DFT results

Crystal & Symmetry & Case & Theory & Result & measured \\
\hline
monoclinic TaNb$_{2}$Te$_{5}$ & C2/m & - & r²SCAN+rVV10 & cell volume per atom 26.6 Å3/atom & - \\
La3Co4Ni11 & Cmmm & - & r2SCAN & highest magnetic moment on any atom 1.87 μ_B; J$_{s}$ 0.47 T; absolute value of the spin polarization at E$_{F}$ 53 %; ferromagnetic stabilization energy relative to the lowest competing magnetic order 15 meV per magnetic atom & - \\
orthorhombic Zr$_{2}$GeO$_{2}$ & Cmcm & - & r2SCAN & E$_{f}$ -2.52 eV per atom & - \\
monoclinic WFeBi$_{2}$ & Pm & - & r²SCAN+rVV10 & theoretical band gap 0.00 eV & - \\
hexagonal Ti$_{2}$Mn$_{3}$Al (11$\bar{2}$2) surface & P6$_{3}$/mmc & NSP calculation & PBEsol & surface energy per unit area 2.81 J m-2 & - \\
Sr2YCoO5 & Pnma & - & r²SCAN+U & highest magnetic moment on any atom 1.79 μ_B; J$_{s}$ 0.00 T; ferromagnetic stabilization energy relative to the lowest competing magnetic order -2 meV per magnetic atom & - \\
Ba2SrGe2 & Pm & no spin & r2SCAN & E$_{f}$ -0.64 eV per atom & - \\
MnBe2 & P63/mmc & - & r2SCAN & bulk modulus K 104 GPa & - \\
trigonal Ni$_{11}$Ir & P$\bar{3}$m1 & double counting: fixed, bands: r2scan, kelvin: 600 & r²SCAN+DMFT at 600 K with a fixed double counting & magnetic-ion character at the poorer band edge in DMFT, set to 0 if gapless or if a wide band determines the gap 0.00 % & - \\
ferroelectric LiTaO$_{3}$ & - & - & r2SCAN & crystal density 7.45 g/cm3; energy relative to competing phases -38 meV/atom; E$_{coh}$ per atom 6.56 eV per atom & density 7.454 g/cm³ (R3c) \\
LiMgHfNbO6 & R3 & - & G0W0@r²SCAN & theoretical E$_{g}$,dir − E$_{g}$ (G0W0, no excitonic effects) 0.03 eV & - \\
V5CoGa4 & P4/m & - & r2SCAN & crystal density 7.25 g/cm3; energy relative to competing phases 79 meV/atom; E$_{coh}$ per atom 4.17 eV per atom; D(E$_{F}$) 0.61 per eV per atom & - \\